According to DFT-r2SCAN, AlMo$_{4}$GeC$_{2}$ [P$\bar{6}$m2] has a lattice parameter a of 3.075 angstrom and a length of lattice vector c of 12.99 angstrom.